DFT results

In-Zn-O in the amorphous phase (In:Zn at. ratio 1:5), Zn atom (neighbours O at 1.95, 1.96 and 2.04 Å; H at 1.68 Å; nearest metal Zn at 2.97 Å; 1.68 Å from the defect) at an O vacancy holding two H (charge +2; as one H on metal and a hydroxyl; the missing O was bonded to 2 In and 2 Zn; nearest metals Zn at 1.8 Å, In at 2.4 Å, In at 2.4 Å, Zn at 2.8 Å and Zn at 3.6 Å) | LAK ΔSCF on r2SCAN geometries (remark: not checked against measurements; a learned potential made the glass; without the cell's charged background, about 0.2 eV higher per unit of positive charge) | core-level Zn 2p binding-energy shift (relative to its element's mean in the defect-free film) 0.11 eV